Simulation summary

[DD-PBE0 on HSE06 geometries] GaN, P-Mn pair (P_N–Mn_Ga), charge +1, spin 3/2, about Cs symmetry, nucleus: Ga with 4 N at 1.92 to 1.98 Å, 2.89 Å from the atom with the most spin, mean of 2 alike (remark: the sign means little, as η is near 1): CQ(⁶⁹Ga) = 15.3 MHz
[PBEsol on HSE06 geometries] monoclinic Ga2O3, O-Ge pair (O_i–Ge_Ga), charge 0, spin 1/2, on the Ga site with 4 O at a mean 1.84 Å, about C1 symmetry, nucleus: Ga with 6 O at 1.93 to 2.07 Å, 2.89 Å from the atom with the most spin (remark: this charge is never the stable one): CQ(⁶⁹Ga) = -11.3 MHz, atomic spin population (Voronoi partitioning) = -0.003 electrons